Q: What does r2SCAN meta-GGA give for an extra Rh atom in amorphous Nb2O5 (charge +3, mean over cells) (remark: a learned potential made the glass)?
A: The Bader charge of Rh (at the start of migration) is 1.42 e, the net spin moment (at the start of migration) is 0.0 μB, the distance from Rh to its nearest atom (at the start of migration) is 1.92 Å and the strain energy of the glass (at the start of migration) is 4.17 eV.